SrCaO2 (space group R-3m), 1 + 1 superlattice by DFT-PBEsol → effective mass of electrons 0.52 m_e